DFT results

compound  case  method  remark  Gibbs energy of the reactant complex relative to the separated reactants (25 °C) [kJ/mol]  Gibbs energy of the intermediate relative to the separated reactants (with the bond whole, 25 °C) [kJ/mol]  Gibbs energy of the second transition state relative to the separated reactants (Ge-O forms, Ge-Si breaks, O-O breaks and 2 H transfers, 25 °C) [kJ/mol]  Gibbs energy of the product complex relative to the separated reactants (25 °C) [kJ/mol]
aq. H2O2 oxidation of GeH2(SiH3)-SiH3 (Ge-Si bond, SiGe cluster model)  1 M etchant, +3 explicit H2O, multi-step oxidation  r2SCAN-D4/SMD//B3LYP-D4  this method missed its lab check  29.3  85.3  87.9  -388.9